Computed values

Formula; System; Functional; Result
TS of the addition reaction MoO2Br2(g) + NH3(g) → MoO(NH2)(OH)Br2(g); reaction path with spin multiplicity 1; ωB97X-D3(BJ); "H-N distance (breaking bond) 1.43 angstrom; Mayer bond order of the breaking H–N bond 0.29; interatomic distance R(Mo-N) of the incipient bond 2.15 angstrom; Mayer's bond order for the nascent molybdenum-nitrogen bond 0.82; interatomic distance R(H-O) of the incipient bond 1.11 angstrom; Mayer's bond order for the nascent hydrogen-oxygen bond 0.61"
the transition state of the gas-phase reaction Mo(CO)5 + cyclo[NHSiH2NHSiH2] → MoH(cyclo[NSiH2NHSiH2])(CO)5; "singlet path; second reactant: a molecular model of a silazane ring of two Si; surface modeled: silicon nitride"; ωB97X-D3(BJ); "H-N distance (breaking bond) 1.68 angstrom; Mayer bond order of the breaking H–N bond 0.13; interatomic distance R(Mo-H) of the incipient bond 1.70 angstrom; Mayer's bond order for the nascent molybdenum-hydrogen bond 0.59; interatomic distance R(Mo-N) of the incipient bond 2.18 angstrom; Mayer's bond order for the nascent molybdenum-nitrogen bond 0.50"
the transition state of the gas-phase reaction Hf(N(CH3)2)3Cp + HOSiH2OSiH2OH → Hf(OSiH2OSiH2OH)(N(CH3)2)2Cp + HN(CH3)2; "singlet path; second reactant: a molecular model of a pair of neighbouring silanols; surface modeled: silica"; ωB97X-D3(BJ); "interatomic distance R(H-N) of the incipient bond 1.66 angstrom; Mayer's bond order for the nascent hydrogen-nitrogen bond 0.11"
gas-phase reaction Ru(cyclo[CHCHCHCHN])(EtCp) + Si(OH)4 → Ru(OSi(OH)3)(EtCp) + cyclo[CHCHCHCHNH]; "second reactant: a molecular model of a silanol, in a model with no Si-H; surface modeled: silica"; ωB97X-D3(BJ); "H-N bond length in the second product (bond formed by the reaction) 1.00 angstrom; BO_Mayer(H–N) of the new bond in product 2 0.99"